DFT results

- amorphous SiO2 with 4.1 OH/nm², reaction O-H* + Hf(OiPr)4 → O-Hf(OiPr)3* + iPrOH (Hf(OiPr)4 = tetraisopropoxohafnium) at a full inhibitor layer of acetic acid (bound by AcOH + OH* → C2H3O2* + H2O; 3.4 per nm²), less one molecule per cell,, lateral cell area 1.45 nm², under 10 Pa of gas: transition-state theory on r2SCAN+rVV10 (remark: not checked against measurements; an unconfirmed saddle; one patch of a glass that a learned potential made; the separated products may be too high; the slab has a lower form; with estimated vibrations) log10 of the net rate per site in s⁻¹, ignoring competing reactions (150 °C) 4.0, log10 of the net rate per site in s⁻¹, ignoring competing reactions (250 °C) 4.0, log10 of the net rate per site in s⁻¹, ignoring competing reactions (350 °C) 3.5
- gas-phase dissociation HfCl3(dmp) → HfCl3 + dmp, dmp: 3-dimethylaminopropyl: PBE0-D3(BJ)//ωB97X-D3(BJ) (remark: not checked against measurements) bond dissociation energy at 0 K 4.02 eV
- C6H6/Mo5Si3(110) adlayer system with Si termination, 1.68 nm² of surface per periodic cell: rev-vdW-DF2 work function (4.2 per nm²) 4.27 eV, mean Bader charge per adsorbate (4.2 per nm²) -0.21 e
- low-density non-crystalline InGaZnO4 (mass density 4.75 g/cm³), Ga atom (neighbours O at 1.81, 1.83 and 1.91 Å; H at 1.64 Å; nearest metal In at 3.14 Å; 1.64 Å from the defect) at an O vacancy holding two H (charge +2; as one H on metal and a hydroxyl; the missing O was bonded to 2 In and 1 Ga; nearest metals Ga at 1.7 Å, In at 2.0 Å, In at 2.4 Å, Ga at 3.3 Å and Zn at 3.8 Å): DFT (r2SCAN) (remark: not checked against measurements; a learned potential made the glass; without the cell's charged background, about 0.2 eV higher per unit of positive charge; with the core hole its sign may differ) initial-state Ga 1s binding-energy shift (relative to its element's mean in the defect-free film) 0.70 eV, initial-state Ga 1s binding-energy shift (relative to the same atom without the defect) 0.88 eV
- zinc-blende carborundum, Ag_i, growth conditions chosen to minimise the dopant's formation energy, Ag chemical potential 0 eV referenced to the element: r2SCAN with HSE06 band edges (remark: a lower state may be missing; not checked against measurements) formation energy with Fermi level at valence band top (charge +1) 8.39 eV, formation energy with Fermi level in mid gap 9.51 eV
- gas-phase reaction GeMe(NMe2)3 → GeMe(NMe2)2 + NMe2: a collision-limit estimate on ωB97M-V//PBE0-D3(BJ) (remark: not checked against measurements) log10 of an upper bound on the high-pressure rate constant in s⁻¹ (200 °C) -13.5, log10 of an upper bound on the high-pressure rate constant in s⁻¹ (300 °C) -7.6, log10 of an upper bound on the high-pressure rate constant in s⁻¹ (400 °C) -3.4
- BaAu2Sb2 in P21/m, #11, at the r2SCAN equilibrium geometry, lattice constants ordered b < a < c: r2SCAN + SOC + Boltzmann transport with a constant relaxation time (remark: the same calculation in r2SCAN missed its lab check on Hall coefficients for a constant mean free path; without dispersion, so weakly bound layers or chains may lie too far apart; so anisotropic that a polycrystal's value can lie far from the mean) ordinary weak-field Hall coefficient at 295 K (negative if electron-like) (averaged over directions) 2.22 ×10⁻¹⁰ m³/C
- isolated Ru adatom at the B-type step of Ru(0001), triangular microfacet, with every third step-edge site occupied by Si: transition-state theory on PBEsol (remark: the same calculation in r2SCAN+rVV10 missed its lab check on barriers; functionals disagree on its spin; the added element's arrangement is assumed; the prefactor is assumed, and may be tenfold off) rate per path of descending the step by exchange (25 °C) 6.5e+08 s⁻¹, rate per path of descending the step by exchange (100 °C) 3.7e+09 s⁻¹, rate per path of descending the step by exchange (250 °C) 2.6e+10 s⁻¹, rate per path of descending the step by exchange (400 °C) 7.8e+10 s⁻¹
- SiH2(ads) → SiH(ads) + H(ads) on Si-terminated NiSi2(111): r2SCAN+rVV10//rev-vdW-DF2 (remark: not checked against measurements) reaction energy (each species adsorbed separately) -0.14 eV
- interstitial molecular N2 in amorphous gallium zinc oxide (Ga:Zn = 5:1), adjacent to a void, where the charge 0 state is an N2 molecule with no metal bound to either N, Fermi energy at the conduction band edge, relative to gaseous N2: HISS (remark: a learned potential made the glass; not checked against measurements; without dispersion; one site in one model) formation energy (charge 0) 1.25 eV
- CH3CH2CH adsorbed on Si-terminated C49-TiSi2(021) (axes a < c < b): rev-vdW-DF2 (remark: this method missed its lab check) formation energy (against CH4(g) and H2(g)) 1.81 eV
- gas-phase dissociative electron attachment e⁻ + HfBr(NMe2) → HfBr + NMe2⁻: PBE0-D3(BJ)//ωB97X-D3(BJ) (remark: not checked against measurements; the spin-orbit correction may lower a closed shell slightly too much) thermochemical threshold energy at 0 K 3.69 eV
- dmbd adsorbed on Al-terminated RuAl(100), dmbd: 2,3-dimethylbutadiene: RPBE//rev-vdW-DF2 (remark: the same calculation in rev-vdW-DF2 missed its lab check) adsorption energy (negative if bound) -0.90 eV, formation energy (against CH4(g) and H2(g)) 5.61 eV
- gaseous SnF4(CO), name: carbonyltetrafluorotin: ωB97M-V//ωB97X-D3(BJ) Sn 5s share of the extra electron's orbital in the fragmented anion 43 %, F 2p share of the extra electron's orbital in the fragmented anion 33 %, Sn 5p share of the extra electron's orbital in the fragmented anion 18 %, share of the extra electron's orbital in the fragmented anion that lies outside the free atoms' occupied shells 5 %, root-mean-square radius of the extra electron's orbital in the fragmented anion 1.8 Å
- transition state of the gas-phase ligand exchange Ni(acac)2 + AlH3 → NiH(acac) + AlH2(acac), triplet path, step 2 of 2; acac: acetylacetonate: ωB97X-D3(BJ) magnitude of the imaginary frequency 77 cm-1, Ni-Al distance (additional bond between the two reactants) 2.41 Å, Ni-Al Mayer bond order (additional bond between the two reactants) 0.44, Ni-H distance (additional bond between the two reactants) 1.76 Å, Ni-H Mayer bond order (additional bond between the two reactants) 0.40, total Hirshfeld charge on the first reactant's atoms 0.00 e
- the 180° domain wall on (11-20) in wurtzite Al0.917Yb0.083N, the armchair inversion boundary, one random arrangement of 240 sites: r2SCAN on r2SCAN+rVV10 geometries (remark: not checked against measurements) wall energy 243 mJ/m², mean barrier for the wall to move one step, held flat 277 mJ/m²
- Sr/Si co-substituted wurtzite AlN with cation-site fractions of 4.17% Sr and 4.17% Si, unstressed, disorder represented by a single Al44Sr2Si2N48 quasirandom cell: hybrid DFT (HSE06) (remark: not checked against measurements) lattice constant a 3.130 Å, lattice constant c 5.013 Å
- Mo(110) surface, no adsorbates or surface termination groups, reaction WCl4* → WCl3* + Cl* (further dissociation; following WCl5 → WCl4* + Cl*; the grafted W is bonded to four Mo of the surface), cell cross-section 1.12 nm² parallel to the surface: transition-state theory on r2SCAN+rVV10 (remark: not checked against measurements) log10 of the rate constant of crossing the barrier in s⁻¹ (100 °C) 10.0, log10 of the rate constant of crossing the barrier in s⁻¹ (200 °C) 10.5, log10 of the rate constant of crossing the barrier in s⁻¹ (300 °C) 10.8, log10 of the rate constant of crossing the barrier in s⁻¹ (400 °C) 11.0
- AlN in the amorphous state, reaction Al-N + HCl → Al-Cl + H-N of one molecule with one Al-N bond, on average for 3 bonds taken as representative: rev-vdW-DF2 on r2SCAN+rVV10 geometries (remark: the same calculation in r2SCAN+rVV10 missed its lab check on reaction energies; a learned potential made the glass; the search is unsure in glasses with a metal; at some sites the attacked bond doesn't fully break) reaction energy (from the free gas and the empty glass, negative if favourable) 2.56 eV
- otherwise H-saturated Si(111), reaction BCl3(g) → BCl2* + Cl* (dissociative adsorption) at two neighbouring top atoms (bare Si and bare Si), cell cross-section 1.15 nm² parallel to the surface: HSE06-D3(BJ)//r2SCAN+rVV10 (remark: not checked against measurements) reaction energy (from the separated reactants to the product) -2.74 eV
- the gas-phase ion-pair formation e⁻ + AuF2 → AuF⁺ + F⁻ + e⁻: r2SCAN-D4//ωB97X-D3(BJ) (remark: not checked against measurements) thermochemical threshold energy at 0 K 11.21 eV
- single Cu adatom on the W_0.75Cr_0.25 top layer of W(110): transition-state theory on PBEsol (remark: not checked against measurements; the added element's arrangement is assumed) rate per path of hopping in the easiest direction (25 °C) 31000 s⁻¹, rate per path of hopping in the easiest direction (100 °C) 1.1e+06 s⁻¹, rate per path of hopping in the easiest direction (250 °C) 6.5e+07 s⁻¹, rate per path of hopping in the easiest direction (400 °C) 6.3e+08 s⁻¹
- free-standing ZrO2 slab (parent phase: polar orthorhombic Pca21, orientation: (001), cation layers: 6), polar axis: c, substitution: O → NH, number per face per cell: 1, cell area: 27 Å², face labels: by as-cut polarization: PBEsol on r2SCAN+rVV10 geometries (remark: not checked against measurements; the film left that phase as it relaxed, and what it became depends on the search; sensitive to the arrangement of H) vacuum level at the polarization's positive face minus that at its negative face 0.00 eV
- the gas-phase dissociative ionization e⁻ + Rh(hfac)(CO)2 → Rh(CO)2 + hfac⁺ (rearranged) + 2 e⁻, hfac: hexafluoroacetylacetonato: ωB97M-V//ωB97X-D3(BJ) (remark: not checked against measurements) thermochemical threshold energy at 0 K 14.37 eV